Simulation summary

crystal	space group	case	theory	remark	result
Sc$_4$PtIn$_3$	P4/mmm	-	r2SCAN	-	density of states within about 0.4 eV of the Fermi level 0.756 states/eV per atom
TaSiC$_2$	Cm	-	PBEsol	doubtful: it relaxed to a cell whose proportions differ from the given one's by over 8%	density of states within about 0.4 eV of the Fermi level 0.315 states/eV per atom
HfIrCu4	F-43m	Ta substituting for Hf, 1 in 4	PBEsol+SOC	-	density of states within about 0.4 eV of the Fermi level 0.562 states/eV per atom
PtPd$_2$Ni$_4$	R3m	-	PBEsol	-	density of states within about 0.4 eV of the Fermi level 1.463 states/eV per atom; spin polarisation near the Fermi level -59.92 %; largest spin moment on one atom 0.820 μB
Hf$_2$Ti$_2$BiSb	I4mm	substitutional Cd impurity at the Sb site, 1 of 5 replaced	HSE06	-	density of states within about 0.4 eV of the Fermi level 0.514 states/eV per atom
Zr$_3$PtRhPdAlIn$_2$	Pm	-	LDA	-	density of states within about 0.4 eV of the Fermi level 0.424 states/eV per atom
HfZr12Al3	P4/mmm	neutral Zr vacancy (site 5 of 5), 32-atom cell	WC	-	density of states within about 0.4 eV of the Fermi level 1.116 states/eV per atom
In5GaS8	I-4	-	PBEsol	-	density of states within about 0.4 eV of the Fermi level 0.242 states/eV per atom
CaNbSi2O7	C2	neutral O vacancy (site 1 of 4), 33-atom cell	HSE06	-	density of states within about 0.4 eV of the Fermi level 0.253 states/eV per atom
Au$_2$Ag	Fddd	substitutional Mg impurity at the Ag site, 1 of 8 replaced	r2SCAN	-	density of states within about 0.4 eV of the Fermi level 0.280 states/eV per atom
UOs$_2$Si$_2$	C2/m	neutral Si vacancy, supercell of 30 atoms	SOGGA	-	density of states within about 0.4 eV of the Fermi level 1.190 states/eV per atom; spin polarisation near the Fermi level 3.50 %; net spin moment of the cell 1.007 μB; largest spin moment on one atom 1.603 μB
V3Te	Pm-3n	-	PBEsol	-	density of states within about 0.4 eV of the Fermi level 0.646 states/eV per atom; shear modulus (Hill average) 109.1 GPa; Young's modulus (Hill average) 275.8 GPa; elastic constant C11 365.0 GPa; elastic constant C12 110.2 GPa; elastic constant C44 98.31 GPa
TiNbWAl$_9$	Cm	substitutional Hf impurity at the Nb site, 1 of 5 replaced	r²SCAN+SOC	-	density of states within about 0.4 eV of the Fermi level 0.233 states/eV per atom
Hf3Zr3CN3	Cm	neutral Zr-on-Hf antisite (next to 3 C and 3 N), 30-atom cell	r2SCAN	-	density of states within about 0.4 eV of the Fermi level 0.478 states/eV per atom
Ti5Te4	I4/m	Co substituting for Ti (12-fold site), 10% Co	r2SCAN	-	density of states within about 0.4 eV of the Fermi level 0.664 states/eV per atom
Au$_5$Sb$_3$	Pmm2	substitutional P impurity at the Sb site (site 1 of 3), 1 of 12 replaced	HSE06	doubtful	density of states within about 0.4 eV of the Fermi level 0.269 states/eV per atom
MgZr4Se8	C2/m	Te substituting for Se (site 1 of 3), 1 in 16	r2SCAN	-	density of states within about 0.4 eV of the Fermi level 0.402 states/eV per atom
Zr$_3$RhCu$_2$Al$_3$	P$\bar{6}$2m	substitutional Ga impurity at the Al site, 11.1% Ga doping	r2SCAN	-	density of states within about 0.4 eV of the Fermi level 0.697 states/eV per atom
VMoMn$_4$	F$\bar{4}$3m	substitutional Fe impurity at the Mn site, 1 of 16 replaced	PBEsol	-	density of states within about 0.4 eV of the Fermi level 1.405 states/eV per atom
Pt$_5$Zn$_2$Al	Pbam	substitutional Ag impurity at the Pt site (next to 1 Al, 7 Pt and 4 Zn), 1 of 20 replaced	HSE06	-	density of states within about 0.4 eV of the Fermi level 0.228 states/eV per atom
Hf$_3$Ti$_2$N$_5$	I4/mmm	-	GAM	-	density of states within about 0.4 eV of the Fermi level 0.411 states/eV per atom
MgTiNi$_4$	F$\bar{4}$3m	-	HSE06	-	density of states within about 0.4 eV of the Fermi level 0.522 states/eV per atom
VPtGa	Cmcm	substitutional Mo impurity at the vanadium site, 1 of 8 replaced	r2SCAN	-	density of states within about 0.4 eV of the Fermi level 0.615 states/eV per atom; net spin moment of the cell 0.061 μB; largest spin moment on one atom 2.204 μB; spin polarisation near the Fermi level 1.02 %
ScFe$_2$Al$_4$	I4/mmm	neutral Sc vacancy, supercell of 28 atoms	HISS	-	density of states within about 0.4 eV of the Fermi level 0.303 states/eV per atom; spin polarisation near the Fermi level -24.65 %; net spin moment of the cell 18.8 μB; largest spin moment on one atom 2.836 μB
Mg3Ir2Cu	C2/m	-	r2SCAN	-	density of states within about 0.4 eV of the Fermi level 0.268 states/eV per atom
LaScCu4	P6/mmm	-	TPSS	-	density of states within about 0.4 eV of the Fermi level 0.708 states/eV per atom
Ti$_5$Al$_2$CN$_2$	R$\bar{3}$m	substitutional Pb impurity at the Ti site (next to 6 N), 1 of 20 replaced	PBEsol	-	density of states within about 0.4 eV of the Fermi level 0.447 states/eV per atom
Cu$_2$Sb$_2$S$_5$	-	substitutional Cd impurity at the Sb site in a sheet, 1 of 8 replaced	r²SCAN+D3(BJ)-ATM	doubtful: the cells may differ in a second way, such as a distortion that only some of them made, so their differences needn't come from the stated change	density of states within about 0.4 eV of the Fermi level 0.507 states/eV per atom
Zn$_3$Al$_2$Sn$_3$N$_8$	Pm	neutral N vacancy (site 3 of 8), supercell of 32 atoms	PBEsol	-	density of states within about 0.4 eV of the Fermi level 0.145 states/eV per atom
Pd$_8$Zn$_2$P	P4/mmm	neutral Pd-on-Zn antisite defect, supercell of 44 atoms	PBEsol	-	density of states within about 0.4 eV of the Fermi level 0.691 states/eV per atom
A15 V$_3$Pd	-	substitutional Mo impurity at the vanadium site, 8.33% Mo doping	r2SCAN	-	density of states within about 0.4 eV of the Fermi level 1.245 states/eV per atom
Ba$_2$SrPd$_9$	C2/m	neutral interstitial Ba, supercell of 36 atoms	HSE06	-	density of states within about 0.4 eV of the Fermi level 0.387 states/eV per atom